tetragonal CaMgTe2Mo2O12 [P-4] was studied in DD-r²SCANH, where its calculated E_gap equals 4.93 eV.

monoclinic Mg2AlGa3Te8 [C2] was studied in B3PW91, where its calculated E_gap equals 2.71 eV.